When V2SiO5 (space group Fddd, #70) is calculated with r2SCAN+U, the magnetization M is 0.00 μ_B/atom.
When ZnLiCsS2 (space group I-4m2, #119) (temperature: 300, mass of: Cs, mass: 23.0) is calculated with Boltzmann equation in r2SCAN, with Cs's mass set to 23, the share of κ_lat due to interband phonon tunnelling at room temperature (r2SCAN, Boltzmann equation, mass substitution on one element) is 2.37 %, the four-phonon contribution to the total scattering rate of heat-carrying phonons at room temperature with one element's mass modified (BTE, r2SCAN) is 10.7 %, the phonon mean free path at 50% cumulative lattice thermal conductivity at room temperature (BTE, r2SCAN, one element's mass changed) is 16.5 nm, the κph,a (300 K, r2SCAN BTE, modified mass for one atomic species) is 5.31 W m-1 K-1, the r2SCAN lattice thermal conductivity κ_lat in the b direction at room temperature from the Boltzmann transport equation with one element's mass altered is 5.31 W m-1 K-1 and the κph ∥ c (300 K, phonon BTE, DFT-r2SCAN, modified mass for one element) is 1.50 W m-1 K-1.
We ran HSE06 hybrid DFT on AlY3O6 (space group R-3, #148) and found that its atomic volume is 13.0 A^3/atom.
When Dy2MnTcO6 (space group P21/c) is calculated with r2SCAN+U (remark: 4f moments left out), the magnetization M is 0.20 μ_B/atom.
We ran strained cells' stresses (r2SCAN) on Zn2Si2AsP3 (space group C2) (temperature: 600, bands: hse06, carriers: holes, doping: 19) and found that its longitudinal modulus CL as entered in AMSET is 165 GPa.
When Al2GeTe (space group I-42d, #122) is calculated with r2SCAN+rVV10, the bulk modulus B is 57 GPa.
When HfZnO3 (space group R-3c, #167) is calculated with HSE06 hybrid DFT, the theoretical energy band gap is 5.25 eV.
We ran HSE06 hybrid DFT on β-strontium imide and found that its theoretical energy band gap is 3.14 eV.